Computed values

Formula  Space group  System  Functional  Remark  Result
Hf$_{0.5}$Zr$_{0.5}$O$_{2}$ (polar orthorhombic, Pca2_1) co-doped with Y on 6.25% and Ti on 3.12% of cation sites, with charge-compensating vacancies on 1.56% of the O sublattice  -  zero pressure, single Zr$_{15}$Hf$_{14}$Y$_{2}$TiO$_{63}$ SQS realization, uniform (no nucleation or domain walls) switching via Pbcm with through-plane O displacement past the cations  HSE06 on r2SCAN+rVV10 geometries  -  calculated energy band gap (at the transition state) 4.55 eV
m-hafnium oxide  -  As replacing Hf, spin magnetic moments of 0 and 1 μB in charge states +1 and 0, respectively  HISS  one charge is never the lowest (negative U); such values missed their lab check  relaxation energy in charge state +1, from the equilibrium geometry of charge state 0 2.38 eV; Huang-Rhys parameter for charge state +1, from the relaxed geometry of charge state 0 56; effective phonon frequency ħΩ for charge state +1 in the +1/0 configuration coordinate diagram 40 meV; relaxation energy in charge state 0, from the equilibrium geometry of charge state +1 2.50 eV; Huang-Rhys parameter for charge state 0, from the relaxed geometry of charge state +1 84; effective phonon frequency ħΩ for charge state 0 in the +1/0 configuration coordinate diagram 28 meV
isolated Au atom on substrate-free 1H-MoS$_{2}$ single layer with a same-side S vacancy pair on nearest-neighbour sites of the upper face  -  adsorbed from above, 79-atom sheet supercell  r2SCAN+rVV10  -  highest occupied level relative to vacuum on the atom side -5.19 eV; ε$_{LUMO}$ relative to E$_{vac}$ on the atom's side -4.80 eV
amorphous SiO2 with 4.1 OH per nm², carrying the product of O-H* + Mo(cht)(CO)3 → O-Mo(CO)3(cht·H)*  -  reaction Mo(CO)3(cht·H)* + H2 → Mo(CO)2(cht·H)(H2)* + CO, 1.45 nm² supercell  HSE06-D3(BJ)//r2SCAN+rVV10  not checked against measurements; one patch of a glass that a learned potential made; the slab has a lower form  ΔE$_{rxn}$ (separated reactants → separated products) 0.93 eV
O-vacancy defect near the interface of an amorphous Al$_{2}$O$_{3}$ film on amorphous InGaZn$_{4}$O$_{7}$  -  z = 4.1 Å into a-Al$_{2}$O$_{3}$ (z = 0 at interface 1), bonding neighbors: 3 Al  HSE06  one site in one model; one charge is only metastable; the defect moves or rebonds away from this site; not converged with the cell's size; a lower structure may be missing; this method missed its lab check; includes rebonding  optical (vertical) transition level ε$_{opt}$(+1→+2) with respect to the valence band maximum of amorphous InGaZn$_{4}$O$_{7}$ 0.73 eV; mass-weighted structural difference between the equilibrium geometries in charge states +2 and +1 15.9 amu^½ Å
gaseous Hacnac  -  name: 4-methylamino-3-penten-2-one  r2SCAN-D4//ωB97X-D3(BJ)  not checked against measurements; more diffuse functions might bind the anion more; the ion is at best metastable  first VDE of the corresponding monoanion 0.17 eV
gaseous GaH3⁻  -  doublet, anion of: gallium trihydride  ωB97X-D3(BJ)  -  harmonic frequency 1 of 6 (lowest to highest) 560 1/cm; harmonic frequency 2 of 6 (lowest to highest) 750 1/cm; harmonic frequency 3 of 6 (lowest to highest) 750 1/cm; harmonic frequency 4 of 6 (lowest to highest) 1739 1/cm; harmonic frequency 5 of 6 (lowest to highest) 1739 1/cm; harmonic frequency 6 of 6 (lowest to highest) 1757 1/cm
initially bare Ir(111), after adsorbing 3.9 Br per nm²  -  removal of one surface atom as IrBr3(g), 0.76 nm² cell  r2SCAN+rVV10  not checked against measurements; an upper bound  ΔE$_{removal}$ at the most favorable site found, with any ligands drawn from the surface 9.01 eV
a-Si$_{3}$N$_{4}$ with an areal density of 4.3 per nm² for NH$_{2}$ and 4.3 per nm² for NH  -  tricarbonyl(1,3-cyclohexadiene)ruthenium adsorbed on a full inhibitor layer of acetic acid (bound by AcOH + NH2* → C2H3O2* + NH3; 4.3 per nm²), less one molecule per cell,, 1.16 nm² supercell  transition-state theory on HSE06-D3(BJ)//r2SCAN+rVV10  not checked against measurements; one patch of a glass that a learned potential made; the slab has a lower form; with estimated vibrations  Arrhenius activation energy for molecular desorption (250 °C) 0.64 eV; log10 of the molecular desorption rate constant in s⁻¹ at 150 °C 10.4; log10 of the molecular desorption rate constant in s⁻¹ at 250 °C 11.9; log10 of the molecular desorption rate constant in s⁻¹ at 350 °C 12.9
bare Ru(0001) slab  -  reaction Hf(NEtMe)4 → Hf(NEtMe)3* + NEtMe* (Hf(NEtMe)4 = tetrakis(ethylmethylamido)hafnium), 1.01 nm² supercell  rev-vdW-DF2//r2SCAN+rVV10  not checked against measurements  reaction energy from the separated reactants to the adsorbed products -2.42 eV
formation of cyclo[C(CH$_{2}$CH$_{3}$)CH$_{2}$CH$_{2}$CH$_{2}$CH$_{2}$CH]* and H* from cyclo[C(CH$_{2}$CH$_{3}$)CH$_{2}$CH$_{2}$CH$_{2}$CH$_{2}$CH$_{2}$]* on the Mo(111) facet  -  -  r2SCAN+rVV10//rev-vdW-DF2  the same calculation in rev-vdW-DF2 missed its lab check  E$_{a}$ from the adsorbed reactant 0.25 eV
the reaction cyclo[C(CH2CH3)(SiI)CHCHCHCH]* → (EtCp)* + SiI* on Si-terminated NiSi2(111)  -  -  harmonic transition-state theory on RPBE//rev-vdW-DF2  -  200 °C forward rate constant, log10(k/s⁻¹) 8.5; 300 °C forward rate constant, log10(k/s⁻¹) 9.5; 400 °C forward rate constant, log10(k/s⁻¹) 10.1; log10 of the reverse rate constant in s⁻¹ at 300 °C, per site at unit coverages 6.3
amorphous InGaZnO_x (In/Ga/Zn molar ratio 1/1/2)  -  O atom (bonded to 2 In and 1 Ga; 2.68 Å from the defect) at an O vacancy holding one H (charge -1; as H on metal; the missing O was bonded to 1 In, 1 Ga and 2 Zn; nearest metals Zn at 2.1 Å, In at 2.3 Å, Zn at 2.3 Å, Ga at 2.5 Å and Ga at 3.4 Å)  HSE06 on r2SCAN geometries  such values missed their lab check; a learned potential made the glass; metals trap two of the electrons, and in HSE06 such forms are almost never as stable as charge +1; includes a lasting rearrangement of the glass  nuclear quadrupole coupling constant C_Q of ¹⁷O -5.39 MHz
reaction CH$_{2}$CN* + O* → CHCN* + OH* on the Ni(111) surface  -  -  rev-vdW-DF2  this method missed its lab check  transition-state energy relative to the separately adsorbed reactants 1.35 eV
Eu-doped polar orthorhombic Hf$_{0.5}$Zr$_{0.5}$O$_{2}$ (Pca2₁) with Eu on 18.8% of cation sites and charge-compensating vacancies on 4.69% of O sites  -  zero external stress, random alloy modelled by one Hf$_{13}$Zr$_{13}$Eu$_{6}$O$_{61}$ SQS  PBEsol  not checked against measurements; the polar phase is strongly distorted; a more distorted form of the stress-free polar phase is lower; 4f levels left out  calculated energy band gap (counting any defect levels) 3.75 eV
hexagonal La$_{7}$Ir$_{3}$  P6$_{3}$mc  DFT-r2SCAN optimised crystal structure  r2SCAN  -  ρλ along the a axis at constant λ 34.0 ×10⁻¹⁶ Ω m²; c-axis ρ₀λ figure of merit in the constant-mean-free-path approximation 20.8 ×10⁻¹⁶ Ω m²; resistivity-mean free path product ρλ in the constant-λ approximation (from the orientationally averaged conductivity) 28.1 ×10⁻¹⁶ Ω m²